First-principles data

* CdMg2S2Se (space group R3m, #160), P = 2 GPa: HISS volume 24 Å³ per atom